When a neutral Ge monovacancy (next to 2 Ge and 2 Si) in Ge5Si (Cm) (calculated in a cell of 30 atoms) is calculated with LDA, the calculated gap between filled and empty levels is 0.000 eV.

When vanadium incorporated on the Zr sublattice in ordered Ti0.5Zr0.5S1.5Se0.5 (P3m1) (1 of 4 replaced) is calculated with HSE06 (remark: doubtful: the moment doesn't fit the electron count, so bands are partly filled on this k-mesh), the calculated gap between filled and empty levels is 0.000 eV, the net spin moment of the cell is 2 μB and the largest spin moment on one atom is 1.560 μB.

We ran PW91 on Cu incorporated on the Zn sublattice (site 1 of 3) in ordered Mg0.125Cd0.375Zn0.5O (Cm) (Cu doping level: 12.5%) and found that its calculated gap between filled and empty levels is 0.041 eV.

We ran r2SCAN+D3(BJ) on a neutral Pt monovacancy in Cs2PtCl6 (cesium chloroplatinate) (Fm-3m) (calculated in a cell of 36 atoms) and found that its calculated gap between filled and empty levels is 0.783 eV.